Calculated properties

Ba1 Cu1 Sb1 Te3 (P2<sub>1</sub>/m) | MACE-MPA-0 (machine-learned potential) | shear modulus (Hill average) 14.56 GPa | Young's modulus (Hill average) 36.77 GPa | Poisson's ratio (Hill average) 0.263 | longitudinal speed of sound in a polycrystal 2.804 km/s | transverse speed of sound in a polycrystal 1.591 km/s | elastic Debye temperature 162.7 K